DFT results

SrOBr (C2/m), at 6 GPa / r2SCAN+D3(BJ) / lowest optical phonon at the zone centre (negative if imaginary) 90.74 cm⁻¹
rhombohedral BBrCd2ClCsO3 (R3) / DFT-HSE06 (remark: without LO-TO splitting) / top optical phonon 1251 cm-1
monoclinic MgPb2Se4Sn (Pm) / DFT-r2SCAN / theoretical band gap 1.3 eV
tetragonal BaBiLi2P (I4mm) / DFT (LDA) / theoretical band gap 0.0 eV
tetragonal GeO2Sn (P4/nmm), +1% [100] uniaxial strain / HISS / theoretical smallest direct gap 2.969 eV
tetragonal P2PbZn (I-42d), keeping the ZnSnP2 lattice / LAK / theoretical smallest direct gap 0.629 eV
rhombohedral C2Mo3 (R-3c) / DFT (LDA) / energy of formation -0.2 eV/atom; vs experiment: C2Mo3 (phase not stated): formation enthalpy -64 kJ/mol
monoclinic SeTeW (C2/m), biaxial ε_∥ = -3%, (100) plane / r2SCAN+D3(BJ) / density of states within about 0.2 eV of the Fermi level 0.261 states/eV per atom / energy relative to the unstrained cell 29.10 meV/atom / mean in-plane stress, positive in tension -6.535 GPa